{"formula": "Sc₅Fe₂Au", "sg": "I4/mcm", "xc": "r²SCAN", "on-site magnetic moment m_Fe [μB]": 2.23}
{"formula": "CaYCu", "sg": "I4mm", "xc": "r²SCAN", "electronic DOS at the Fermi energy [per eV per atom]": 0.73}
{"formula": "CaNbO₂N", "sg": "Pmc2₁", "xc": "r²SCAN shifted to the HSE06 gap", "lowest photon energy with direct absorption coefficient α_dir ≥ 1 μm⁻¹ [eV]": 3.10, "theoretical absorption onset relative to the band gap [eV]": 0.33, "lowest photon energy with direct absorption coefficient α_dir ≥ 10 μm⁻¹ [eV]": 3.43, "direct-transition absorption coefficient α(589 nm) [per μm]": 0.00, "ideal solar cell efficiency for a 0.5 μm thick absorber with direct absorption only [%]": 3.2}
{"formula": "Li₂CuF₅", "sg": "C2/c", "xc": "r²SCAN", "E_form [eV atom⁻¹]": -2.4}